## GaF₃(01-12) at its fivefold site, ligand transfer F* + AlCl3 → Cl* + AlFCl2, which hands Cl to a top Ga atom (originally bonded to 5 F), in-plane supercell area: 2.01 nm2
rev-vdW-DF2//r2SCAN+rVV10 results
remark: not checked against measurements
energy of the most strongly bound state found (relative to the separated reactants): -2.70 eV

## HfF₄(-111) slab, ligand transfer F* + AlCl(CH3)2 → Cl* + AlF(CH3)2, which hands Cl to a top Hf atom (originally bonded to 6 F), in-plane supercell area: 1.78 nm2
ωB97M-V//r2SCAN+rVV10 results
remark: not checked against measurements
energy of the most strongly bound state found (relative to the separated reactants): -1.80 eV
reaction energy (from the most strongly bound state found to the separated products): 1.78 eV

## InF₃(01-12) slab, ligand transfer F* + HI → I* + HF, which hands I to a top In atom (originally bonded to 6 F), in-plane supercell area: 1.17 nm2
rev-vdW-DF2//r2SCAN+rVV10 results
remark: not checked against measurements
energy of the most strongly bound state found (relative to the separated reactants): -1.72 eV
reaction energy (from the most strongly bound state found to the separated products): 1.06 eV

## 5-fold site of α-AlF₃(01-12), ligand transfer F* + Al(CH3)3 → CH3* + AlF(CH3)2, which hands CH3 to a top Al atom (originally bonded to 5 F), in-plane supercell area: 1.92 nm2
RPBE//r2SCAN+rVV10 results
remark: not checked against measurements
energy of the most strongly bound state found (relative to the separated reactants): -1.08 eV
reaction energy (from the most strongly bound state found to the separated products): 1.86 eV